Simulation summary

Task: estimate the DFT-LDA result for trigonal Mo1 S2 Te2 V1 in P3m1, No. 156.
Answer: density of states within about 0.2 eV of the Fermi energy 0.437 states/eV per atom, spin polarisation in the vicinity of the Fermi level -32.87 % and maximum spin magnetic moment on a single atom 0.502 μB

Q: What does GGA-PBEsol give for Pb3Si in P-4m2?
A: The density of states within about 0.2 eV of the Fermi energy is 0.270 states/eV per atom and the average electron speed at the Fermi level is 6.250 10⁵ m/s.

Task: estimate the GGA-PBE result for a sheet of PtTa2S4Se2.
Answer: density of states within about 0.2 eV of the Fermi energy 0.160 states/eV per atom

Task: estimate the GGA-PBEsol result for tetragonal In2 Lu1 Si1 in P4/mmm, No. 123 (remark: doubtful).
Answer: density of states within about 0.2 eV of the Fermi energy 0.374 states/eV per atom

Q: What does GGA-PBEsol give for tetragonal Ge1 Ir2 Si2 in I4/mmm, No. 139?
A: The density of states within about 0.2 eV of the Fermi energy is 0.375 states/eV per atom.

Q: What does GGA-PBEsol give for rhombohedral Cu1 Ni1 Se1 Te1 in R3m, No. 160?
A: The density of states within about 0.2 eV of the Fermi energy is 0.611 states/eV per atom and the average electron speed at the Fermi level is 5.526 10⁵ m/s.

Task: estimate the DFT-LDA result for rhombohedral C1 Nb1 Si1 Ta1 in R3m, No. 160.
Answer: density of states within about 0.2 eV of the Fermi energy 0.673 states/eV per atom and average electron speed at the Fermi level 4.986 10⁵ m/s

Q: What does r²SCAN give for orthorhombic O3 Te3 W2 in Cmmm, No. 65?
A: The density of states within about 0.2 eV of the Fermi energy is 0.422 states/eV per atom.

Q: What does GGA-PBE give for NiBN2 in P-6m2?
A: The density of states within about 0.2 eV of the Fermi energy is 0.433 states/eV per atom.

Task: estimate the r²SCAN result for tetragonal zinc oxide (ZnO) in P4_2/mmc, No. 131 (remark: doubtful).
Answer: density of states within about 0.2 eV of the Fermi energy 0.023 states/eV per atom

Q: What does DFT-LDA give for tetragonal Ge1 P2 Se4 in I-4m2, No. 119 (remark: doubtful)?
A: The density of states within about 0.2 eV of the Fermi energy is 0.262 states/eV per atom.

Q: What does GGA-PBEsol give for a sheet of Mo1 Re1 Se4 (using the MoReS4 cell parameters)?
A: The density of states within about 0.2 eV of the Fermi energy is 0.367 states/eV per atom.

Task: estimate the LDA+SOC result for rhombohedral B2 Ga1 Sn1 in R-3m, No. 166 (pressurized to 7.5 GPa).
Answer: density of states within about 0.2 eV of the Fermi energy 0.351 states/eV per atom and average electron speed at the Fermi level 12.05 10⁵ m/s

Q: What does DFT-LDA give for orthorhombic Co3 Cu2 Pt1 in Cmmm, No. 65?
A: The density of states within about 0.2 eV of the Fermi energy is 1.295 states/eV per atom, the spin polarisation in the vicinity of the Fermi level is -69.13 % and the maximum spin magnetic moment on a single atom is 1.570 μB.

Task: estimate the PW91 result for orthorhombic As1 Nb1 P1 Ta1 in Imm2, No. 44 (+2% strain along the [100] axis, no transverse cell relaxation) (remark: doubtful).
Answer: density of states within about 0.2 eV of the Fermi energy 0.155 states/eV per atom

Task: estimate the vdW-DF-cx result for trigonal Ge3 Sn1 in P3m1, No. 156 (+1% (11-20) biaxial strain).
Answer: density of states within about 0.2 eV of the Fermi energy 0.074 states/eV per atom, strain energy per atom 1.978 meV per atom and average in-plane stress (tensile positive) 1.120 GPa

Task: estimate the WC result for monoclinic Mo1 Nb1 Si6 Ti1 in P2, No. 3 ((001) biaxial strain, ε∥ = +2.4%, ε⊥ = 0).
Answer: density of states within about 0.2 eV of the Fermi energy 0.345 states/eV per atom, strain energy per atom 22.22 meV per atom and average in-plane stress (tensile positive) 10.07 GPa

Q: What does revPBE give for cubic Laves phase ScNi2?
A: The density of states within about 0.2 eV of the Fermi energy is 0.773 states/eV per atom.

Q: What does DFT-LDA give for orthorhombic C4 Sc1 Ti3 in Cmmm, No. 65 (-3% (010) biaxial strain)?
A: The density of states within about 0.2 eV of the Fermi energy is 0.249 states/eV per atom.

Task: estimate the WC result for trigonal Mo1 N2 Zr1 in P-3m1, No. 164.
Answer: density of states within about 0.2 eV of the Fermi energy 0.313 states/eV per atom

Q: What does GGA-PBEsol give for rhombohedral Ge5 Sn1 in R32, No. 155?
A: The density of states within about 0.2 eV of the Fermi energy is 0.471 states/eV per atom.

Task: estimate the MS2 result for orthorhombic As1 Ge2 Sn1 in Pmm2, No. 25 (pressurized to 4 GPa) (remark: doubtful).
Answer: density of states within about 0.2 eV of the Fermi energy 0.372 states/eV per atom

Q: What does r²SCAN give for rhombohedral Hf1 O6 Sr1 Ti2 in R32, No. 155 (pressurized to 3 GPa)?
A: The density of states within about 0.2 eV of the Fermi energy is 0.298 states/eV per atom, the spin polarisation in the vicinity of the Fermi level is 79.60 % and the maximum spin magnetic moment on a single atom is 0.569 μB.

Task: estimate the GGA-PBE result for rhombohedral cadmium germanium nitride (CdGeN2) in R3m, No. 160.
Answer: density of states within about 0.2 eV of the Fermi energy 0.111 states/eV per atom

Task: estimate the DFT-LDA result for orthorhombic Hf1 Mo1 N3 Ti1 in Imm2, No. 44 (+3% (001) biaxial strain).
Answer: density of states within about 0.2 eV of the Fermi energy 0.467 states/eV per atom

Task: estimate the r²SCAN result for rhombohedral K1 S2 Sn1 in R-3m, No. 166.
Answer: density of states within about 0.2 eV of the Fermi energy 0.756 states/eV per atom and average electron speed at the Fermi level 2.457 10⁵ m/s

Task: estimate the GGA-PBE result for orthorhombic Ta1 W1 in Cmmm, No. 65 (+3% [010] uniaxial strain).
Answer: density of states within about 0.2 eV of the Fermi energy 0.725 states/eV per atom, average electron speed at the Fermi level 6.584 10⁵ m/s, strain energy per atom 10.84 meV per atom and σ_uniaxial (tensile > 0) 6.653 GPa

Task: estimate the BLYP result for C54-titanium disilicide (+1% (001) biaxial strain).
Answer: density of states within about 0.2 eV of the Fermi energy 0.383 states/eV per atom, strain energy per atom 2.285 meV per atom and average in-plane stress (tensile positive) 2.298 GPa

Task: estimate the r²SCAN result for tetragonal C1 N4 Ti5 in I4/m, No. 87.
Answer: density of states within about 0.2 eV of the Fermi energy 0.387 states/eV per atom

Task: estimate the GGA-PBE result for Ta2SiS2 in R-3m (-1.5% biaxial strain in the (0001) plane).
Answer: density of states within about 0.2 eV of the Fermi energy 0.409 states/eV per atom

Task: estimate the GGA-PBEsol result for tetragonal tantalum digermanide (TaGe2) in I4/mmm, No. 139 (pressurized to 3 GPa).
Answer: density of states within about 0.2 eV of the Fermi energy 0.268 states/eV per atom and average electron speed at the Fermi level 7.961 10⁵ m/s

Q: What does DFT-LDA give for B2 cobalt aluminide in Pm-3m, No. 221 (-1% (001) biaxial strain)?
A: The density of states within about 0.2 eV of the Fermi energy is 0.398 states/eV per atom, the average electron speed at the Fermi level is 3.412 10⁵ m/s, the strain energy per atom is 2.475 meV per atom and the average in-plane stress (tensile positive) is -3.540 GPa.